At the PBEsol+DMFT level, rock-salt MoC shows a largest long-lived d-shell local moment in the paramagnetic state of 0.108 μB, a maximum short-time (τ = 0) d-shell moment of 1.734 μB and a quasiparticle mass enhancement of 1.111.